DFT results

formula, space group, functional, result
CuAs2O6, "P4_2/mnm, #136", HSE06, magnitude of the largest Cu magnetic moment within atomic spheres 0.79 μ_B
LiPbVCl6, P312, HSE06, magnitude of the largest V magnetic moment within atomic spheres 1.76 μ_B
BaSrCeFeO6, F-43m, HSE06, magnitude of the largest Fe magnetic moment within atomic spheres 3.64 μ_B
PaMgF6, "I4/m, #87", HSE06, magnitude of the largest Pa magnetic moment within atomic spheres 0.79 μ_B
BiMn2O2(PO4), Pnma, HSE06, magnitude of the largest Mn magnetic moment within atomic spheres 4.19 μ_B
SrMgIrO6, P312, HSE06, magnitude of the largest Ir magnetic moment within atomic spheres 0.35 μ_B
K2RhTe3O12, R-3m, HSE06, magnitude of the largest Rh magnetic moment within atomic spheres 0.57 μ_B
NiCuAu, C2/m, HSE06, magnitude of the largest Ni magnetic moment within atomic spheres 0.96 μ_B